Computed values

Within DFT-r2SCAN, Ba(ClO3)2 (space group Fdd2) (remark: signs depend on the cell's orientation) is found to have a piezo constant e15 of -0.24 C m⁻², a piezo constant e24 of 0.02 C m⁻², a piezo constant e31 of 0.14 C m⁻², a piezo constant e32 of -0.08 C m⁻² and a piezo constant e33 of -0.06 C m⁻².
Within r2SCAN+rVV10 and r2SCAN, wurtzite MgTe (remark: signs depend on the cell's orientation) is found to have a piezo constant e15 of -0.11 C m⁻², a piezo constant e31 of -0.13 C m⁻² and a piezo constant e33 of 0.26 C m⁻².